crystal; space group; method; optical reflectivity R at 450 nm [%]; optical reflectivity R at 550 nm [%]; optical reflectivity R at 633 nm [%]; optical reflectivity R at 650 nm [%]
monoclinic intermetallic YRuZn2; #11; DFT-r2SCAN; 54; 59; 61; 61
Ba6Pt2P; C2/m; r2SCAN+rVV10; 19; 26; 32; 33
cubic neptunium silicide (NpSi3); #221; DFT-r2SCAN; 56; 68; 71; 70
orthorhombic barium rhodium silicide (BaRh3Si2); #74; DFT-r2SCAN; 47; 49; 49; 49
monoclinic hafnium zirconium nitride (Hf4Zr3N8); #12; DFT-r2SCAN; 13; 42; 63; 63
CaAuInGa; Cmc21; DFT-r2SCAN; 59; 57; 56; 56
rhombohedral intermetallic LaAu9Bi2; #166; DFT-r2SCAN; 55; 53; 54; 54
tetragonal intermetallic Zr2Ag; #129; DFT-r2SCAN; 56; 55; 52; 53
monoclinic PtS2Sc6Se3; #12; DFT-r2SCAN; 21; 37; 46; 46
tetragonal magnesium platinum germanide (Mg2Pt9Ge); #123; DFT-r2SCAN; 61; 66; 61; 61
monoclinic intermetallic TaPd4In; #12; DFT-r2SCAN; 50; 53; 54; 54
orthorhombic intermetallic Ti2TaAl3; #65; DFT-r2SCAN; 49; 49; 52; 52